First-principles data

According to r2SCAN, Mn2Al5Cd7 (C2) has a formation energy from the elements of 0.1 eV atom⁻¹.
According to r2SCAN, potassium sodium zinc fluoride (K2NaZnF6) (Fm-3m, No. 225) has an a of 8.253 Å, a density of 3.315 g/cm³, an avg. NN distance rNN of 2.155 Å and a minimum nearest-neighbour distance of 1.931 Å.
At the r2SCAN level, a (10-11)-oriented film of silicon(IV) oxide (roughly 14 Å in thickness, outermost O sites occupied by Se) shows an ionization potential (IP) of 6.3 eV.
According to LDA, a (1 0 0)-oriented Sc5SeS5 surface (C2/m, No. 12) (d_slab = 5.5 Å) has a density of states within about 0.2 eV of the Fermi energy of 0.424 states/eV per atom.
At the r2SCAN level, the (11-20) surface plane of lithium manganese iridium oxide (LiMnIrO6) (P312, No. 149) (d_slab = 10.0 Å) shows a magnetization M of 0.4 μ_B/atom.
According to PBEsol, Ag2Au6Sn (Imm2) has a V/N of 17 A^3/atom.
According to r2SCAN, the (0001) surface plane of Mg-Pd-Zn compound Mg4PdZn2 (R-3m, No. 166) (d_slab = 7.2 Å) (remark: doubtful) has a density of states within about 0.2 eV of the Fermi energy of 0.335 states/eV per atom.
According to r2SCAN+D3(BJ), a sheet of TiBi (P4/nmm) (1 layer) (remark: doubtful) has a vacuum work function of 4.3 eV.
At the mBEEF level, a neutral Vac_In center (site 1 of 3) in In3AlAs2Sb2 (P1, No. 1) (calculated in a cell of 32 atoms) (remark: doubtful) shows a total magnetization of the cell of 0.486 μB and a largest local magnetic moment (spin contribution) of 0.076 μB.
According to r2SCAN+D3(BJ)-ATM, the (11-20) surface plane of niobium molybdenum ruthenium carbide (NbMoRuC) (P-6m2, No. 187) (d_slab = 7.5 Å) has an E_surf of 2.9 J/m^2.
According to r2SCAN, the (1 1 0) surface plane of Ti-Ga-Sn compound Ti4Ga5Sn (P4/m, No. 83) (d_slab = 17.9 Å) has a calculated bandgap of 0.0 eV.
At the LDA level, vanadium on the phosphorus site in silver orthothiophosphate (Pmn2_1, No. 31) (1 of 4 replaced) (remark: doubtful: it includes the strain energy of another functional's geometry) shows a substitution energy of -1.5 eV.